When Si_Hf in m-HfO2 (neutral, Si relaxed off-center, defect concentration 1 × 10²⁰ cm⁻³, directionally averaged) is calculated with PBEsol (partly with r²SCAN force constants) + T-matrix and Boltzmann transport (remark: the same calculation in r2SCAN missed its lab check; the host's anharmonic force constants fit less well than usual; rough, as an atom is too loosely held to be harmonic), the lattice thermal conductivity at 300 K (free paths limited by boundaries to 20 nm) is 4.26 W/(m K), the lattice thermal conductivity at 300 K (free paths limited by boundaries to 100 nm) is 5.77 W/(m K) and the lattice thermal conductivity at 300 K (free paths limited by boundaries to 1000 nm) is 6.83 W/(m K). When Li_i in 3C-SiC in F-43m, #216 (defect charge +1, carrier-phonon scattering not included) is calculated with HSE06 (partly with r²SCAN force constants) + T-matrix and Boltzmann transport (remark: the same calculation in r2SCAN missed its lab check on dopants that give free carriers; the defect's scattering is probably a little low; may not be converged in the phonon mesh), the lattice thermal conductivity at 300 K (1e17 defects/cm³) is 541 W/(m K), the lattice thermal conductivity at 300 K (1e18 defects/cm³) is 539 W/(m K), the lattice thermal conductivity at 300 K (1e19 defects/cm³) is 520 W/(m K), the lattice thermal conductivity at 300 K (1e20 defects/cm³) is 415 W/(m K) and the lattice thermal conductivity at 300 K (1e21 defects/cm³) is 238 W/(m K). We ran PBEsol (partly with r²SCAN force constants) + T-matrix and Boltzmann transport on Pt on Mg's site in MgO in Fm-3m (neutral, 2 unpaired electrons) (remark: the same calculation in r2SCAN missed its lab check; leaves out scattering by the defect's spin or reorientation) and found that its lattice thermal conductivity at 300 K (1e17 defects/cm³) is 54.2 W/(m K), its lattice thermal conductivity at 300 K (1e18 defects/cm³) is 53.7 W/(m K), its lattice thermal conductivity at 300 K (1e19 defects/cm³) is 50.6 W/(m K), its lattice thermal conductivity at 300 K (1e20 defects/cm³) is 37.6 W/(m K) and its lattice thermal conductivity at 300 K (1e21 defects/cm³) is 15.0 W/(m K). When Br_N in wurtzite GaN (charge state +2, free-carrier scattering neglected, defect concentration 1 × 10²⁰ cm⁻³, directionally averaged) is calculated with r²SCAN + T-matrix and Boltzmann transport (remark: this method missed its lab check on dopants that give free carriers; the defect's scattering is probably a little low), the lattice thermal conductivity at 300 K (with only the defect's force-constant change) is 125 W/(m K). We ran HSE06 (partly with r²SCAN force constants) + T-matrix and Boltzmann transport on Mg_In in c-In2O3 (In site with C2 symmetry, charge state -1, free-carrier scattering neglected, defect concentration 1 × 10²⁰ cm⁻³) (remark: the same calculation in r2SCAN missed its lab check on dopants that give free carriers) and found that its lattice thermal conductivity at 300 K (with only the defect's mass change) is 12.3 W/(m K). We ran r²SCAN + T-matrix and Boltzmann transport on Re on Al's site in wurtzite AlN in P63mc (neutral, averaged over directions) (remark: this method missed its lab check) and found that its lattice thermal conductivity at 300 K (1e17 defects/cm³) is 340 W/(m K), its lattice thermal conductivity at 300 K (1e18 defects/cm³) is 315 W/(m K), its lattice thermal conductivity at 300 K (1e19 defects/cm³) is 230 W/(m K), its lattice thermal conductivity at 300 K (1e20 defects/cm³) is 100 W/(m K) and its lattice thermal conductivity at 300 K (1e21 defects/cm³) is 26.2 W/(m K). When Ni_i in sapphire (Al2O3) (q = +2, S = 2/2, n_def = 1×10²⁰ cm⁻³, without phonon–carrier scattering, orientational average) is calculated with r²SCAN + T-matrix and Boltzmann transport (remark: this method missed its lab check on dopants that give free carriers; the defect's scattering is probably a little low; leaves out scattering by the defect's spin or reorientation), the lattice thermal conductivity at 300 K (with only the defect's force-constant change, as if it had no mass) is 32.5 W/(m K). We ran r²SCAN + T-matrix and Boltzmann transport on Nb_Sn in rutile SnO2 in P4_2/mnm, #136 (charge state +1, free-carrier scattering neglected, directionally averaged) (remark: this method missed its lab check on dopants that give free carriers; the defect's scattering is probably a little low; the change in the bonds probably reaches beyond the atoms calculated) and found that its lattice thermal conductivity at 300 K (1e17 defects/cm³) is 47.1 W/(m K), its lattice thermal conductivity at 300 K (1e18 defects/cm³) is 47.0 W/(m K), its lattice thermal conductivity at 300 K (1e19 defects/cm³) is 46.3 W/(m K), its lattice thermal conductivity at 300 K (1e20 defects/cm³) is 41.1 W/(m K) and its lattice thermal conductivity at 300 K (1e21 defects/cm³) is 25.5 W/(m K). We ran HSE06 (partly with r²SCAN force constants) + T-matrix and Boltzmann transport on Ca_Si in beta-Si3N4 (charge state -2, free-carrier scattering neglected, directionally averaged) (remark: the same calculation in r2SCAN missed its lab check on dopants that give free carriers; the defect's scattering is probably a little low; this method makes the pure crystal's conductivity far too high) and found that its lattice thermal conductivity at 300 K (1e17 defects/cm³) is 203 W/(m K), its lattice thermal conductivity at 300 K (1e18 defects/cm³) is 193 W/(m K), its lattice thermal conductivity at 300 K (1e19 defects/cm³) is 139 W/(m K) and its lattice thermal conductivity at 300 K (1e20 defects/cm³) is 56.6 W/(m K). We ran PBEsol (partly with r²SCAN force constants) + T-matrix and Boltzmann transport on the O vacancy in wurtzite ZnO (defect charge q = 0, orientation-averaged) (remark: the same calculation in r2SCAN missed its lab check; a lower structure may have been missed; this charge state may not be the stable one) and found that its lattice thermal conductivity at 300 K (1e17 defects/cm³) is 46.4 W/(m K), its lattice thermal conductivity at 300 K (1e18 defects/cm³) is 46.1 W/(m K), its lattice thermal conductivity at 300 K (1e19 defects/cm³) is 43.7 W/(m K), its lattice thermal conductivity at 300 K (1e20 defects/cm³) is 32.4 W/(m K) and its lattice thermal conductivity at 300 K (1e21 defects/cm³) is 14.9 W/(m K). When Ta_B in BN in F-43m, #216 (charge state +2, free-carrier scattering neglected, defect concentration 1 × 10²⁰ cm⁻³) is calculated with HSE06 (partly with r²SCAN force constants) + T-matrix and Boltzmann transport (remark: the same calculation in r2SCAN missed its lab check on dopants that give free carriers; the defect's scattering is probably a little low; from a small supercell, whose images affect the defect strongly), the lattice thermal conductivity at 300 K (with only the defect's force-constant change) is 330 W/(m K). We ran HSE06 (partly with r²SCAN force constants) + T-matrix and Boltzmann transport on O_As in zinc-blende GaAs (charge state +1, free-carrier scattering neglected, defect concentration 1 × 10²⁰ cm⁻³) (remark: the same calculation in r2SCAN missed its lab check on dopants that give free carriers) and found that its lattice thermal conductivity at 300 K (with only the defect's mass change) is 39.5 W/(m K). When F_As in cubic BAs (neutral charge state, relaxed off-site F configuration) is calculated with PBEsol (partly with r²SCAN force constants) + T-matrix and Boltzmann transport (remark: the same calculation in r2SCAN missed its lab check; from a small supercell, whose images affect the defect strongly), the lattice thermal conductivity at 300 K (1e17 defects/cm³) is 1220 W/(m K), the lattice thermal conductivity at 300 K (1e18 defects/cm³) is 955 W/(m K), the lattice thermal conductivity at 300 K (1e19 defects/cm³) is 358 W/(m K) and the lattice thermal conductivity at 300 K (1e20 defects/cm³) is 95.8 W/(m K). When Re on Ge's site in diamond-cubic Ge in Fd-3m (charge -1, no free-carrier scattering, 1e20 defects/cm³) is calculated with PBEsol (partly with r²SCAN force constants) + T-matrix and Boltzmann transport (remark: the same calculation in r2SCAN missed its lab check on dopants that give free carriers; the host's gap nearly or wholly closes in this functional), the lattice thermal conductivity at 300 K (with only the defect's mass change) is 35.0 W/(m K) and the lattice thermal conductivity at 300 K (with only the defect's force-constant change) is 37.6 W/(m K). We ran PBEsol (partly with r²SCAN force constants) + T-matrix and Boltzmann transport on H_C in cubic diamond (C) (neutral, off-center H, 1 unpaired electron) (remark: the same calculation in r2SCAN missed its lab check; leaves out scattering by the defect's spin or reorientation; rough, as it's largely extrapolated to long waves; from a small supercell, whose images affect the defect strongly) and found that its lattice thermal conductivity at 300 K (1e21 defects/cm³) is 163 W/(m K). When In_Be in wurtzite BeO (charge state -1, free-carrier scattering neglected, defect concentration 1 × 10²⁰ cm⁻³, directionally averaged) is calculated with HSE06 (partly with r²SCAN force constants) + T-matrix and Boltzmann transport (remark: the same calculation in r2SCAN missed its lab check on dopants that give free carriers; from a small supercell, whose images affect the defect strongly), the lattice thermal conductivity at 300 K (with only the defect's mass change) is 192 W/(m K). We ran r²SCAN + T-matrix and Boltzmann transport on P on Ga's site in α-Ga2O3 in R-3c (charge +2, no free-carrier scattering, 1e20 defects/cm³, averaged over directions) (remark: this method missed its lab check on dopants that give free carriers; the defect's scattering is probably a little low) and found that its lattice thermal conductivity at 300 K (free paths limited by boundaries to 20 nm) is 5.47 W/(m K), its lattice thermal conductivity at 300 K (free paths limited by boundaries to 100 nm) is 8.40 W/(m K) and its lattice thermal conductivity at 300 K (free paths limited by boundaries to 1000 nm) is 12.5 W/(m K). When C_B in zinc-blende BP (defect charge +1, carrier-phonon scattering not included) is calculated with HSE06 (partly with r²SCAN force constants) + T-matrix and Boltzmann transport (remark: the same calculation in r2SCAN missed its lab check on dopants that give free carriers), the lattice thermal conductivity at 300 K (1e17 defects/cm³) is 536 W/(m K), the lattice thermal conductivity at 300 K (1e18 defects/cm³) is 535 W/(m K), the lattice thermal conductivity at 300 K (1e19 defects/cm³) is 532 W/(m K), the lattice thermal conductivity at 300 K (1e20 defects/cm³) is 501 W/(m K) and the lattice thermal conductivity at 300 K (1e21 defects/cm³) is 358 W/(m K). We ran PBEsol (partly with r²SCAN force constants) + T-matrix and Boltzmann transport on As_In in ZnInGaO4 in R3m, #160 (ordered cell, defect charge +2, defect density 1e20 cm⁻³, scattering by free carriers not included) (remark: the same calculation in r2SCAN missed its lab check on dopants that give free carriers; the defect's scattering is probably a little low; the real, disordered material conducts heat much less well) and found that its lattice thermal conductivity at 300 K (perpendicular to c) is 21.8 W/(m K) and its lattice thermal conductivity at 300 K (along c) is 16.7 W/(m K). When Sn_P in 3C-GaP (defect charge -1, carrier-phonon scattering not included) is calculated with HSE06 (partly with r²SCAN force constants) + T-matrix and Boltzmann transport (remark: the same calculation in r2SCAN missed its lab check on dopants that give free carriers; the defect's scattering is probably a little low), the lattice thermal conductivity at 300 K (1e17 defects/cm³) is 113 W/(m K), the lattice thermal conductivity at 300 K (1e18 defects/cm³) is 105 W/(m K), the lattice thermal conductivity at 300 K (1e19 defects/cm³) is 76.5 W/(m K), the lattice thermal conductivity at 300 K (1e20 defects/cm³) is 41.1 W/(m K) and the lattice thermal conductivity at 300 K (1e21 defects/cm³) is 18.1 W/(m K). When Sb_Al in zinc-blende AlP in F-43m, #216 (defect conc. 1E20/cm³, charge 0) is calculated with r²SCAN + T-matrix and Boltzmann transport (remark: this method missed its lab check), the lattice thermal conductivity at 300 K (free paths limited by boundaries to 20 nm) is 9.95 W/(m K), the lattice thermal conductivity at 300 K (free paths limited by boundaries to 100 nm) is 17.1 W/(m K) and the lattice thermal conductivity at 300 K (free paths limited by boundaries to 1000 nm) is 22.4 W/(m K). When F_O in rutile GeO2 (charge state +1, free-carrier scattering neglected, defect concentration 1 × 10²⁰ cm⁻³, directionally averaged) is calculated with PBEsol (partly with r²SCAN force constants) + T-matrix and Boltzmann transport (remark: the same calculation in r2SCAN missed its lab check on dopants that give free carriers), the lattice thermal conductivity at 300 K (with only the defect's mass change) is 44.8 W/(m K). We ran PBEsol (partly with r²SCAN force constants) + T-matrix and Boltzmann transport on Te_Si in Si-I (defect charge +2, carrier-phonon scattering not included) (remark: the same calculation in r2SCAN missed its lab check on dopants that give free carriers) and found that its lattice thermal conductivity at 300 K (1e17 defects/cm³) is 131 W/(m K), its lattice thermal conductivity at 300 K (1e18 defects/cm³) is 126 W/(m K), its lattice thermal conductivity at 300 K (1e19 defects/cm³) is 104 W/(m K) and its lattice thermal conductivity at 300 K (1e20 defects/cm³) is 59.1 W/(m K). We ran PBEsol (partly with r²SCAN force constants) + T-matrix and Boltzmann transport on Zn_In in zinc-blende InAs (charge state -1, free-carrier scattering neglected, defect concentration 1 × 10²⁰ cm⁻³) (remark: the same calculation in r2SCAN missed its lab check on dopants that give free carriers; the defect's scattering is probably a little low; the change in the bonds probably reaches beyond the atoms calculated; the host's gap nearly or wholly closes in this functional) and found that its lattice thermal conductivity at 300 K (free paths limited by boundaries to 20 nm) is 2.94 W/(m K), its lattice thermal conductivity at 300 K (free paths limited by boundaries to 100 nm) is 6.08 W/(m K) and its lattice thermal conductivity at 300 K (free paths limited by boundaries to 1000 nm) is 11.7 W/(m K). We ran PBEsol (partly with r²SCAN force constants) + T-matrix and Boltzmann transport on Ge_In in w-InN (charge state +1, free-carrier scattering neglected, defect concentration 1 × 10²⁰ cm⁻³) (remark: the same calculation in r2SCAN missed its lab check on dopants that give free carriers; the defect's scattering is probably a little low; the host's gap nearly or wholly closes in this functional) and found that its lattice thermal conductivity at 300 K (perpendicular to c) is 66.0 W/(m K) and its lattice thermal conductivity at 300 K (along c) is 69.6 W/(m K). When Er_Si in zinc-blende Ge0.5Si0.5 (ordered model, q = +1, Er relaxed off-site, without phonon–carrier scattering, n_def = 1×10²⁰ cm⁻³) is calculated with HSE06 (partly with r²SCAN force constants) + T-matrix and Boltzmann transport (remark: the same calculation in r2SCAN missed its lab check on dopants that give free carriers; rough, as its electronic state depends on the k-points; the real, disordered material conducts heat much less well), the lattice thermal conductivity at 300 K (with only the defect's mass change) is 48.0 W/(m K) and the lattice thermal conductivity at 300 K (with only the defect's force-constant change) is 34.5 W/(m K). We ran HSE06 (partly with r²SCAN force constants) + T-matrix and Boltzmann transport on Cu_In in zinc-blende InP in F-43m, #216 (charge state -2, free-carrier scattering neglected, defect concentration 1 × 10²⁰ cm⁻³) (remark: the same calculation in r2SCAN missed its lab check on dopants that give free carriers; the defect's scattering is probably a little low; the change in the bonds probably reaches beyond the atoms calculated) and found that its lattice thermal conductivity at 300 K (with only the defect's force-constant change) is 46.1 W/(m K).